Relaxed structures from a DFT study of an O vacancy near the interface of amorphous HfO2 on amorphous SiO2 (model 2)

They can include metastable forms and reference structures, such as a clean host or a free molecule. Learned potentials proposed many of the starting structures, and made any amorphous part.

A reaction's end (H2Hf40O149Si35), relaxed in r2SCAN:
226
Lattice="11 0 0 0 11 0 0 0 24.807" pbc="T T T"
O 3.112 1.653 0.021
Hf 7.712 1.755 0.322
O 4.962 9.363 0.447
O 7.247 8.006 0.498
O 2.43 9.871 0.46
Hf 1.391 0.703 0.664
O 0.746 7.661 0.676
O 8.719 3.314 1.041
Hf 6.629 4.488 1.086
O 5.313 6.139 1.148
Hf 8.616 9.251 1.296
O 4.524 3.821 1.442
Hf 10.537 4.182 1.465
Hf 4.505 1.844 1.638
O 0.294 2.193 1.617
O 8.217 0.205 1.72
Hf 3.351 5.522 1.651
Hf 5.396 8.005 1.835
O 6.512 2.271 2.004
O 3.366 7.714 1.966
O 1.546 4.473 2.158
Hf 1.538 8.674 2.151
O 0.642 10.638 2.222
O 9.908 8.488 2.489
O 2.734 1.234 2.613
O 7.392 5.264 2.651
O 6.83 9.196 2.83
O 5.098 0.306 2.915
O 10.24 5.462 2.986
Hf 7.054 0.341 3.366
Hf 0.684 1.376 3.523
O 1.166 7.216 3.584
O 3.253 5.577 3.712
O 5.405 7.177 3.911
Hf 1.24 5.126 4.043
Hf 10.118 7.265 4.028
O 2.3 9.616 4.115
Hf 3.607 0.18 4.347
O 10.997 3.176 4.337
Hf 7.199 5.487 4.545
O 7.554 1.753 4.692
O 10.211 0.733 4.752
O 8.248 7.271 4.801
O 7.914 10.112 4.89
O 5.516 4.396 4.974
Hf 6.492 8.565 4.988
O 1.962 1.33 5.075
O 4.44 1.883 5.097
O 10.738 8.861 5.221
O 5.03 9.986 5.218
O 8.14 4.047 5.401
Hf 4.281 5.987 5.423
O 10.966 5.954 5.5
Hf 9.448 2.553 5.638
O 2.312 4.518 5.743
Hf 1.68 8.896 5.901
Hf 6.178 2.658 5.96
O 6.286 6.611 6.127
Hf 9.498 10.327 6.088
O 3.089 7.462 6.183
Hf 2.891 2.723 6.284
O 2.875 10.383 6.735
O 6.072 0.891 7.023
O 6.393 8.869 7.009
O 8.941 1.028 7.097
O 10.055 3.724 7.197
O 4.56 3.147 7.262
Hf 0.184 5.437 7.402
O 0.384 10.033 7.412
O 8.966 8.876 7.481
Hf 4.929 10.215 7.472
O 4.418 5.675 7.633
O 7.187 3.232 7.737
Hf 7.534 7.296 7.72
O 1.038 7.471 7.694
O 1.927 2.171 7.894
O 9.457 6.38 8.028
Hf 2.981 6.798 8.342
O 1.883 5 8.399
Hf 1.823 0.103 8.545
Hf 7.348 1.215 8.684
Hf 10.535 8.535 8.677
O 3.958 8.63 8.727
Hf 5.336 4.138 8.83
O 7.037 5.505 8.807
Hf 8.757 4.26 8.886
O 3.738 0.485 8.992
O 6.183 10.517 9.039
O 0.469 1.252 9.516
O 10.744 4.513 9.485
O 7.249 8.021 9.489
O 5.899 2.316 9.684
O 8.845 2.436 9.689
Hf 1.424 3.19 9.751
O 3.543 3.446 10.037
O 1.73 9.571 9.995
O 10.212 9.881 10.163
O 8.062 0.147 10.367
O 2.972 6.788 10.4
O 10.877 7.384 10.352
O 5.209 5.32 10.506
Hf 4.435 1.386 10.737
Hf 6.635 9.579 10.739
Hf 9.918 0.938 10.759
O 8.728 5.375 10.759
Hf 3.555 8.743 10.77
Hf 6.862 6.446 10.927
H 10.966 2.634 11.241
O 5.381 7.96 11.222
O 4.683 10.368 11.179
O 1.489 4.603 11.277
Hf 10.693 5.62 11.266
O 2.528 1.692 11.545
Hf 3.468 5.063 11.6
Hf 0.295 9.03 11.72
O 7.966 8.063 11.811
O 0.398 0.258 12.177
O 5.893 1.356 12.17
H 9.44 3.835 12.246
O 8.619 1.485 12.646
O 2.221 9.006 12.589
O 0.335 7.099 12.74
Si 1.614 1.17 12.79
O 6.609 5.85 12.802
O 7.273 10.186 12.791
O 4.669 4.034 12.87
Si 7.103 0.818 13.011
O 9.83 9.384 13.035
Si 8.319 8.899 13.128
O 2.747 6.043 13.243
Si 8.779 3.027 13.26
O 7.269 3.449 13.457
Si 6.04 4.547 13.534
O 1.139 2.405 13.726
O 0.328 4.913 13.709
O 2.492 0.248 13.81
Si 1.282 6.276 13.813
Si 2.4 9.666 14.095
Si 0.291 3.503 14.527
O 7.901 8.213 14.51
O 6.951 0.99 14.597
O 9.737 3.024 14.556
O 3.737 9.046 14.725
O 5.931 4.75 15.143
O 1.153 9.376 15.117
O 1.272 6.841 15.338
O 8.322 5.848 15.674
Si 8.483 7.473 15.826
O 5.942 9.893 15.832
Si 6.115 0.482 15.863
O 4.625 1.134 15.967
O 0.831 3.86 15.992
O 10.001 7.957 15.961
Si 0.594 8.146 16.048
Si 4.625 8.984 16.062
Si 7.112 4.886 16.233
O 5.137 7.492 16.361
O 7.654 3.454 16.749
O 2.626 2.395 17.065
O 7.622 7.89 17.141
O 6.939 0.953 17.168
Si 4.1 1.845 17.339
O 3.784 9.495 17.341
Si 1.384 3.35 17.414
O 6.475 5.579 17.549
Si 6.214 7.159 17.535
O 0.904 8.345 17.632
Si 6.832 2.47 17.738
O 5.256 2.906 17.756
O 0.133 2.633 18.174
O 1.945 4.499 18.424
O 4.002 0.798 18.566
Si 3.587 10.261 18.754
O 5.625 7.604 18.93
Si 0.808 9.11 19.079
O 7.438 2.433 19.21
O 2.051 10.123 19.172
O 10.512 10.074 19.227
O 9.569 4.353 19.525
Si 10.563 3.058 19.639
O 4.482 9.675 19.955
Si 2.059 4.409 20.054
O 8.133 10.947 20.085
Si 8.137 1.534 20.346
Si 5.202 8.29 20.308
O 9.725 1.898 20.363
O 0.809 8.118 20.364
Si 9.43 10.027 20.431
O 0.867 3.41 20.542
O 3.493 3.843 20.532
O 7.808 6.238 20.524
O 8.997 8.489 20.475
O 1.84 5.84 20.718
Si 9.036 5.209 20.803
O 4.272 7.284 21.152
O 6.526 8.561 21.172
O 10.277 6.1 21.266
Si 0.71 6.816 21.327
Si 7.877 7.686 21.273
O 5.934 4.114 21.614
O 7.362 1.909 21.708
Si 4.356 3.933 21.897
O 9.998 10.408 21.894
O 8.541 4.214 21.983
Si 7.19 3.398 22.345
O 4.201 2.459 22.62
O 3.9 5.261 22.73
Si 4.301 6.858 22.72
O 8.237 7.522 22.846
O 0.953 7.059 22.9
O 3.882 10.727 23.213
O 5.786 6.94 23.323
O 3.478 8.058 23.479
Si 9.956 10.822 23.454
Si 4.229 1.245 23.675
O 0.389 0.457 23.847
O 8.825 0.932 23.77
O 6.883 3.225 23.928
Si 7.241 6.988 24.007
Si 3.69 9.46 24.282
Si 0.975 6.461 24.426
O 9.599 9.599 24.468
O 7.654 5.581 24.597
O 5.519 1.191 24.693
O 10.88 5.274 24.696
O 2.424 5.826 24.769

A reaction's end (Hf40O149Si35), relaxed in r2SCAN:
224
Lattice="11 0 0 0 11 0 0 0 24.807" pbc="T T T"
O 3.115 1.677 0.015
Hf 7.714 1.771 0.321
O 4.958 9.386 0.445
O 7.248 8.036 0.487
O 2.425 9.894 0.46
Hf 1.4 0.73 0.686
O 0.748 7.669 0.695
O 8.712 3.339 1.045
Hf 6.637 4.511 1.093
O 5.318 6.168 1.151
Hf 8.611 9.274 1.305
O 4.535 3.842 1.441
Hf 10.529 4.201 1.479
Hf 4.512 1.863 1.628
O 0.279 2.212 1.643
Hf 3.363 5.545 1.637
O 8.228 0.229 1.731
Hf 5.399 8.035 1.839
O 6.518 2.279 2.008
O 3.367 7.75 1.962
O 1.548 4.491 2.16
Hf 1.538 8.693 2.16
O 0.644 10.656 2.239
O 9.899 8.516 2.504
O 2.738 1.251 2.589
O 7.375 5.273 2.679
O 6.828 9.225 2.842
O 5.105 0.316 2.903
O 10.237 5.483 2.998
Hf 7.06 0.371 3.371
Hf 0.652 1.387 3.543
O 1.145 7.242 3.59
O 3.25 5.654 3.678
O 5.403 7.207 3.92
Hf 1.249 5.161 4.028
Hf 10.1 7.299 4.038
O 2.279 9.635 4.155
Hf 3.604 0.191 4.308
O 0.003 3.196 4.382
Hf 7.172 5.532 4.569
O 7.541 1.787 4.708
O 10.182 0.761 4.775
O 8.228 7.305 4.806
O 7.876 10.148 4.927
O 5.496 4.429 5.018
Hf 6.452 8.609 5.023
O 1.969 1.315 5.05
O 4.445 1.888 5.082
O 4.963 9.999 5.247
O 10.705 8.882 5.269
O 8.122 4.084 5.417
Hf 4.239 6.01 5.42
O 10.959 5.97 5.504
Hf 9.429 2.592 5.667
O 2.409 4.529 5.659
Hf 6.163 2.676 5.978
Hf 1.647 8.955 5.954
Hf 9.466 10.361 6.138
Hf 2.891 2.725 6.237
O 6.25 6.676 6.151
O 3.039 7.491 6.203
O 2.803 10.397 6.853
O 6.042 0.903 7.056
O 8.916 1.081 7.117
O 6.326 8.935 7.056
O 10.002 3.791 7.246
O 4.523 3.142 7.274
Hf 0.056 5.543 7.401
O 8.898 8.936 7.535
O 0.309 10.097 7.475
Hf 4.849 10.257 7.539
O 4.367 5.694 7.639
O 0.988 7.524 7.739
O 1.813 2.162 7.79
O 7.155 3.262 7.761
Hf 7.452 7.368 7.778
O 9.398 6.489 8.072
O 1.812 5.016 8.262
Hf 2.96 6.854 8.341
Hf 1.701 0.177 8.65
Hf 7.287 1.24 8.722
Hf 10.466 8.525 8.735
Hf 5.319 4.169 8.825
O 7.005 5.546 8.813
O 3.938 8.624 8.778
O 3.616 0.537 9.041
Hf 8.711 4.271 8.961
O 6.028 10.62 9.161
Hf 1.484 3.392 9.512
O 10.693 4.569 9.545
O 7.136 8.094 9.539
O 5.865 2.372 9.705
O 8.824 2.426 9.724
O 0.514 1.523 9.765
O 3.496 3.49 9.967
O 1.702 9.567 10.033
O 10.239 9.954 10.171
O 8.055 0.086 10.311
O 2.899 6.74 10.393
O 10.743 7.394 10.428
O 5.166 5.349 10.502
Hf 9.842 0.887 10.811
Hf 4.422 1.356 10.775
O 8.648 5.389 10.785
Hf 3.492 8.699 10.837
Hf 6.538 9.636 10.847
Hf 6.817 6.481 10.958
O 1.44 4.468 11.287
O 5.321 7.978 11.295
O 4.557 10.35 11.252
Hf 10.615 5.475 11.428
Hf 3.453 4.997 11.611
Hf 0.281 8.982 11.729
O 2.682 1.667 11.752
O 7.902 8.1 11.847
O 5.998 1.234 12.06
O 0.405 0.33 12.188
O 8.723 1.445 12.583
O 2.175 8.993 12.63
O 4.729 3.931 12.761
O 6.53 5.884 12.822
O 0.358 7.062 12.76
Si 1.637 1.166 12.879
Si 9.014 3.174 12.864
O 7.319 10.224 12.869
Si 7.2 0.887 13.011
O 7.404 3.458 12.961
O 9.84 9.374 13.036
O 2.773 6.001 13.237
Si 8.322 8.909 13.162
Si 6.147 4.428 13.374
O 0.364 4.912 13.732
O 1.107 2.409 13.771
Si 1.319 6.257 13.835
O 2.418 0.219 13.945
Si 2.362 9.634 14.145
O 9.64 3.111 14.411
Si 0.205 3.494 14.538
O 7.951 8.194 14.541
O 6.941 1.147 14.568
O 3.731 9.012 14.689
O 6.13 4.417 14.999
O 1.137 9.318 15.177
O 1.331 6.798 15.368
O 8.352 5.792 15.638
O 5.959 9.94 15.698
Si 6.123 0.532 15.806
Si 8.506 7.408 15.841
O 4.628 1.162 15.944
O 0.694 3.813 16.037
O 10.03 7.858 16.014
Si 4.667 9.009 15.991
Si 0.616 8.074 16.099
Si 7.181 4.771 16.163
O 5.169 7.516 16.283
O 7.758 3.422 16.838
O 2.661 2.48 17.021
O 6.944 0.926 17.14
O 7.627 7.802 17.151
Si 4.112 1.875 17.316
O 3.838 9.53 17.273
Si 1.358 3.332 17.422
O 6.393 5.503 17.375
Si 6.191 7.084 17.467
O 0.929 8.279 17.678
Si 6.872 2.429 17.755
O 5.301 2.89 17.758
O 0.182 2.539 18.231
O 1.889 4.496 18.44
O 3.962 0.821 18.534
Si 3.631 10.261 18.701
O 5.572 7.461 18.879
Si 0.85 9.08 19.105
O 7.45 2.356 19.236
O 2.116 10.063 19.168
O 10.569 10.066 19.259
O 9.611 4.298 19.538
Si 10.599 2.998 19.678
O 4.587 9.666 19.848
Si 2.058 4.395 20.065
O 8.167 10.902 20.132
Si 5.225 8.245 20.232
Si 8.154 1.491 20.387
O 9.742 1.862 20.419
O 0.84 8.106 20.399
O 3.513 3.854 20.514
O 7.854 6.199 20.493
O 9.06 8.456 20.48
Si 9.48 9.999 20.458
O 0.895 3.376 20.584
O 1.851 5.819 20.748
Si 9.071 5.167 20.8
O 4.259 7.329 21.138
O 6.564 8.502 21.072
Si 7.915 7.649 21.237
O 10.299 6.067 21.279
Si 0.722 6.8 21.348
O 5.951 4.117 21.607
O 7.361 1.89 21.733
Si 4.369 3.953 21.884
O 10.036 10.379 21.926
O 8.557 4.191 21.988
Si 7.197 3.391 22.346
O 4.205 2.484 22.617
O 3.92 5.289 22.712
Si 4.302 6.892 22.702
O 8.237 7.518 22.824
O 0.946 7.068 22.917
O 3.879 10.748 23.211
O 5.783 6.985 23.311
O 3.471 8.079 23.476
Si 9.973 10.825 23.475
Si 4.228 1.266 23.668
O 8.825 0.922 23.782
O 0.39 0.49 23.871
O 6.889 3.242 23.932
Si 7.238 7.015 23.995
Si 3.684 9.48 24.28
Si 0.972 6.472 24.438
O 9.623 9.605 24.493
O 7.644 5.609 24.599
O 5.522 1.21 24.687
O 10.876 5.287 24.709
O 2.424 5.836 24.763

A reaction's end (H2Hf40O149Si35), relaxed in HSE06:
226
Lattice="11 0 0 0 11 0 0 0 24.807" pbc="T T T"
O 3.122 1.67 0.004
Hf 7.724 1.774 0.301
O 4.956 9.386 0.447
O 2.428 9.893 0.448
O 7.24 8.036 0.483
Hf 1.408 0.729 0.675
O 0.754 7.669 0.688
O 8.734 3.327 1.028
Hf 6.636 4.5 1.099
O 5.323 6.159 1.168
Hf 8.614 9.276 1.271
O 4.527 3.841 1.433
Hf 10.54 4.199 1.467
Hf 4.522 1.864 1.608
O 0.296 2.209 1.64
Hf 3.363 5.543 1.634
O 8.211 0.221 1.714
Hf 5.4 8.03 1.835
O 6.521 2.308 1.963
O 3.373 7.749 1.958
Hf 1.551 8.693 2.147
O 1.552 4.492 2.156
O 0.655 10.655 2.228
O 9.877 8.513 2.486
O 2.751 1.24 2.577
O 7.38 5.243 2.688
O 6.818 9.22 2.841
O 5.124 0.345 2.904
O 10.251 5.48 2.99
Hf 7.072 0.347 3.373
Hf 0.661 1.382 3.534
O 1.139 7.251 3.578
O 3.244 5.659 3.674
O 5.411 7.195 3.918
Hf 1.246 5.165 4.019
Hf 10.099 7.302 4.017
O 2.29 9.639 4.143
Hf 3.617 0.194 4.301
O -0.001 3.184 4.369
Hf 7.167 5.52 4.571
O 7.543 1.771 4.696
O 10.193 0.755 4.774
O 8.229 7.286 4.79
O 7.891 10.129 4.914
O 1.984 1.322 5.034
O 5.488 4.427 5.013
Hf 6.463 8.595 5.015
O 4.453 1.884 5.085
O 10.71 8.882 5.25
O 4.982 9.998 5.231
O 8.084 4.052 5.433
Hf 4.237 6.004 5.416
O 10.957 5.973 5.489
O 2.406 4.528 5.646
Hf 9.427 2.579 5.655
Hf 1.65 8.949 5.93
Hf 6.171 2.675 5.976
O 6.253 6.672 6.146
Hf 9.473 10.354 6.133
Hf 2.904 2.729 6.223
O 3.029 7.482 6.194
O 2.819 10.391 6.827
O 6.339 8.928 7.046
O 6.049 0.907 7.057
O 8.918 1.076 7.1
O 9.998 3.787 7.227
O 4.534 3.148 7.259
Hf 0.047 5.536 7.384
O 8.92 8.918 7.529
O 0.318 10.079 7.455
Hf 4.869 10.255 7.529
O 4.35 5.688 7.63
O 0.98 7.507 7.731
O 1.846 2.162 7.782
O 7.145 3.256 7.777
Hf 7.455 7.364 7.784
O 9.384 6.457 8.059
O 1.796 5.005 8.259
Hf 2.949 6.854 8.328
Hf 1.727 0.158 8.614
Hf 7.282 1.25 8.729
Hf 10.482 8.532 8.738
Hf 5.306 4.163 8.826
O 6.977 5.546 8.804
O 3.932 8.623 8.751
Hf 8.699 4.277 8.943
O 3.627 0.516 9.054
O 6.051 10.601 9.143
Hf 1.471 3.383 9.493
O 10.674 4.549 9.541
O 7.172 8.088 9.549
O 0.513 1.451 9.677
O 5.844 2.363 9.705
O 8.833 2.43 9.718
O 3.472 3.478 9.977
O 1.681 9.537 10
O 10.223 9.927 10.188
O 8.054 0.104 10.312
O 2.9 6.762 10.375
O 10.744 7.387 10.429
O 5.15 5.334 10.503
O 8.629 5.418 10.742
Hf 9.853 0.875 10.797
Hf 4.408 1.359 10.794
Hf 3.492 8.719 10.803
Hf 6.554 9.638 10.843
Hf 6.79 6.482 10.959
O 1.425 4.514 11.254
O 5.313 7.982 11.252
O 4.578 10.354 11.252
Hf 10.579 5.521 11.402
H 0.105 2.46 11.519
Hf 3.418 5.025 11.601
H 10.491 2.911 11.726
Hf 0.279 8.978 11.743
O 2.656 1.647 11.776
O 7.854 8.107 11.884
O 5.982 1.27 12.072
O 0.425 0.255 12.187
O 8.71 1.561 12.554
O 2.183 8.974 12.621
O 4.653 3.969 12.802
O 6.513 5.863 12.815
O 0.324 7.039 12.78
O 7.357 10.278 12.835
Si 1.632 1.114 12.905
Si 7.21 0.947 13
Si 8.902 3.299 12.987
O 9.833 9.351 13.038
O 7.287 3.43 13.168
O 2.757 6.039 13.223
Si 8.306 8.937 13.173
Si 6.046 4.469 13.445
O 0.416 4.854 13.739
O 1.064 2.326 13.816
Si 1.305 6.233 13.837
O 2.43 0.175 13.958
Si 2.362 9.591 14.146
O 9.638 3.119 14.467
O 6.951 1.113 14.57
Si 0.212 3.462 14.566
O 7.933 8.251 14.566
O 3.717 8.969 14.715
O 5.989 4.552 15.066
O 1.123 9.28 15.157
O 1.304 6.77 15.371
O 8.278 5.826 15.635
O 5.931 9.938 15.709
Si 6.119 0.526 15.804
Si 8.477 7.434 15.849
O 4.633 1.172 15.95
O 10.012 7.838 16.017
Si 4.656 8.996 16.013
O 0.71 3.792 16.053
Si 0.597 8.05 16.093
Si 7.11 4.819 16.188
O 5.173 7.513 16.318
O 7.694 3.439 16.786
O 2.663 2.466 17.043
O 6.943 0.93 17.133
O 7.623 7.83 17.173
Si 4.114 1.864 17.328
O 3.835 9.518 17.297
Si 1.367 3.322 17.439
O 6.404 5.529 17.457
Si 6.196 7.11 17.508
Si 6.865 2.433 17.738
O 0.916 8.273 17.667
O 5.294 2.879 17.782
O 0.187 2.542 18.247
O 1.894 4.491 18.447
O 3.96 0.808 18.54
Si 3.618 10.255 18.717
O 5.575 7.505 18.907
Si 0.838 9.071 19.093
O 7.485 2.369 19.201
O 2.1 10.055 19.163
O 10.557 10.054 19.244
O 9.621 4.314 19.543
Si 10.602 3.012 19.687
O 4.559 9.676 19.884
Si 2.058 4.399 20.069
O 8.176 10.918 20.121
Si 5.217 8.267 20.263
Si 8.162 1.506 20.367
O 9.745 1.877 20.422
O 0.828 8.1 20.387
O 3.507 3.854 20.519
O 7.857 6.218 20.495
O 9.046 8.475 20.501
Si 9.482 10.01 20.451
O 0.895 3.385 20.593
O 1.847 5.825 20.742
Si 9.07 5.183 20.798
O 6.556 8.517 21.102
O 4.262 7.329 21.151
O 10.295 6.077 21.287
Si 0.72 6.803 21.345
Si 7.907 7.661 21.25
O 5.943 4.117 21.605
O 7.356 1.905 21.703
Si 4.365 3.95 21.883
O 10.056 10.399 21.907
O 8.547 4.202 21.974
Si 7.195 3.397 22.331
O 4.202 2.479 22.608
O 3.917 5.284 22.71
Si 4.301 6.884 22.709
O 8.226 7.51 22.832
O 0.954 7.067 22.911
O 3.885 10.742 23.205
O 5.778 6.963 23.324
O 3.481 8.078 23.479
Si 9.979 10.834 23.456
Si 4.232 1.261 23.655
O 8.822 0.916 23.758
O 0.388 0.5 23.867
O 6.901 3.242 23.917
Si 7.232 7.002 24.002
Si 3.691 9.479 24.276
Si 0.98 6.474 24.433
O 9.629 9.61 24.468
O 7.647 5.608 24.616
O 5.524 1.21 24.668
O 10.89 5.288 24.704
O 2.43 5.841 24.761

A reaction's end (H2Hf40O149Si35), relaxed in HSE06:
226
Lattice="11 0 0 0 11 0 0 0 24.807" pbc="T T T"
O 3.1 1.666 0.026
O 2.465 5.805 0.043
Hf 7.712 1.771 0.308
O 7.224 8.021 0.511
O 4.926 9.367 0.454
O 2.411 9.878 0.465
Hf 1.38 0.716 0.651
O 0.777 7.651 0.662
O 8.722 3.311 1.03
Hf 6.587 4.491 1.091
O 5.292 6.146 1.234
Hf 8.608 9.274 1.281
O 4.493 3.836 1.507
Hf 10.527 4.181 1.49
Hf 4.484 1.858 1.642
O 0.301 2.204 1.595
O 8.207 0.222 1.707
Hf 3.32 5.534 1.775
Hf 5.373 8.033 1.848
O 6.5 2.274 1.983
O 3.351 7.707 2.03
Hf 1.508 8.688 2.15
O 1.523 4.494 2.219
O 0.635 10.665 2.215
O 9.959 8.544 2.432
O 2.72 1.248 2.623
O 7.387 5.202 2.653
O 6.804 9.242 2.822
O 5.079 0.352 2.941
O 10.215 5.506 2.983
Hf 7.039 0.376 3.352
Hf 0.664 1.383 3.506
O 1.161 7.231 3.582
O 3.187 5.475 3.916
O 5.367 7.255 3.946
Hf 10.114 7.332 4
Hf 1.122 5.13 4.097
O 2.291 9.652 4.123
O 10.876 3.17 4.23
Hf 3.591 0.217 4.373
Hf 7.257 5.49 4.534
O 8.214 7.328 4.628
O 7.51 1.777 4.697
O 10.206 0.74 4.762
O 7.923 10.149 4.877
O 5.543 4.466 4.984
Hf 6.523 8.618 4.995
O 1.923 1.375 5.078
O 4.384 1.945 5.112
O 10.74 8.911 5.197
O 5.034 10.031 5.23
O 8.132 4.05 5.427
Hf 4.385 6.114 5.44
O 10.852 6.048 5.493
Hf 9.415 2.543 5.621
O 1.79 4.397 5.919
Hf 1.672 8.911 5.898
Hf 6.128 2.696 5.964
O 6.392 6.647 6.108
Hf 9.499 10.342 6.095
O 3.074 7.477 6.191
Hf 2.812 2.753 6.313
O 2.867 10.398 6.739
O 6.025 0.937 7.045
O 6.384 8.876 7.015
O 8.91 1.026 7.091
O 4.509 3.248 7.236
O 10.052 3.698 7.177
Hf 0.268 5.347 7.336
O 8.975 8.845 7.442
O 0.388 10.007 7.421
Hf 4.927 10.232 7.485
O 4.452 5.75 7.598
O 7.149 3.258 7.747
Hf 7.556 7.296 7.744
O 1.04 7.439 7.691
O 1.956 2.139 7.931
O 9.456 6.336 7.996
O 1.944 5.004 8.449
Hf 2.982 6.812 8.355
Hf 1.823 0.078 8.571
Hf 7.335 1.241 8.686
Hf 10.53 8.49 8.657
O 3.944 8.648 8.739
Hf 5.333 4.146 8.836
O 7.035 5.518 8.825
Hf 8.773 4.285 8.858
O 3.732 0.468 9.023
O 6.192 10.527 9.04
O 10.773 4.509 9.447
O 0.478 1.248 9.523
O 7.302 8.034 9.51
O 5.88 2.329 9.687
O 8.848 2.444 9.66
Hf 1.439 3.181 9.777
O 1.74 9.564 10.025
O 3.55 3.436 10.071
O 10.22 9.87 10.137
O 10.879 7.383 10.344
O 8.064 0.161 10.359
O 2.981 6.804 10.418
O 5.203 5.33 10.502
Hf 9.913 0.942 10.742
O 8.749 5.37 10.741
Hf 6.652 9.586 10.742
Hf 4.433 1.386 10.752
Hf 3.565 8.753 10.784
Hf 6.869 6.45 10.929
H 10.954 2.652 11.239
Hf 10.705 5.616 11.239
O 5.398 7.963 11.2
O 4.704 10.367 11.195
O 1.494 4.597 11.284
O 2.521 1.675 11.559
Hf 3.468 5.072 11.608
Hf 0.292 9.025 11.704
O 7.952 8.057 11.839
O 0.379 0.259 12.167
O 5.899 1.357 12.171
H 9.399 3.845 12.255
O 2.204 9.007 12.609
O 8.612 1.49 12.653
O 0.329 7.081 12.721
Si 1.591 1.162 12.793
O 6.629 5.824 12.791
O 7.29 10.192 12.788
O 4.666 4.049 12.879
Si 7.103 0.82 13.017
O 9.835 9.369 13.03
Si 8.324 8.901 13.141
Si 8.762 3.026 13.274
O 2.732 6.038 13.253
O 7.25 3.429 13.492
Si 6.039 4.545 13.541
O 1.115 2.399 13.72
O 0.319 4.904 13.711
O 2.45 0.243 13.828
Si 1.264 6.269 13.81
Si 2.371 9.663 14.114
Si 0.279 3.497 14.526
O 7.91 8.236 14.533
O 6.935 0.969 14.6
O 9.725 3.025 14.563
O 3.715 9.059 14.742
O 5.923 4.778 15.143
O 1.136 9.368 15.145
O 1.233 6.839 15.333
O 8.304 5.866 15.698
Si 6.101 0.478 15.87
Si 8.466 7.488 15.854
O 5.92 9.892 15.852
O 4.614 1.13 15.977
O 0.824 3.846 15.989
O 9.983 7.962 16.013
Si 0.577 8.136 16.07
Si 4.6 8.991 16.077
Si 7.093 4.903 16.242
O 5.104 7.5 16.377
O 7.626 3.469 16.753
O 2.612 2.381 17.059
O 6.931 0.961 17.164
O 7.587 7.898 17.156
Si 4.084 1.836 17.345
Si 1.374 3.337 17.409
O 3.763 9.502 17.355
Si 6.182 7.163 17.545
O 6.446 5.587 17.553
Si 6.816 2.474 17.736
O 0.904 8.321 17.653
O 5.238 2.895 17.765
O 0.117 2.639 18.173
O 1.947 4.48 18.413
O 3.97 0.799 18.576
Si 3.567 10.261 18.768
O 5.591 7.592 18.943
Si 0.799 9.088 19.098
O 7.432 2.436 19.201
O 2.039 10.101 19.198
O 10.502 10.051 19.227
O 9.58 4.37 19.543
Si 10.558 3.064 19.638
Si 2.054 4.398 20.04
O 4.478 9.682 19.958
O 8.133 10.957 20.083
Si 8.128 1.544 20.34
Si 5.183 8.291 20.315
O 9.713 1.911 20.358
O 0.794 8.111 20.393
Si 9.424 10.034 20.431
O 0.869 3.397 20.534
O 3.484 3.845 20.534
O 7.813 6.246 20.532
O 8.979 8.502 20.502
O 1.819 5.833 20.678
Si 9.036 5.218 20.819
O 4.248 7.302 21.169
O 6.508 8.553 21.174
O 10.268 6.105 21.306
Si 0.713 6.796 21.341
Si 7.861 7.69 21.284
O 5.911 4.125 21.627
O 7.345 1.924 21.694
Si 4.335 3.944 21.903
O 10.001 10.428 21.883
O 8.521 4.22 21.984
Si 7.172 3.407 22.341
O 4.177 2.472 22.626
O 3.872 5.274 22.727
Si 4.271 6.869 22.732
O 1.011 6.982 22.91
O 8.196 7.523 22.859
O 3.858 10.74 23.221
O 5.743 6.953 23.36
Si 9.943 10.84 23.439
O 3.45 8.072 23.485
O 8.813 0.945 23.75
Si 4.212 1.257 23.678
O 0.373 0.464 23.841
O 6.871 3.235 23.924
Si 7.204 7 24.024
Si 3.663 9.471 24.283
O 9.571 9.618 24.447
Si 1.022 6.425 24.451
O 7.61 5.596 24.615
O 5.498 1.207 24.691
O 10.921 5.248 24.72
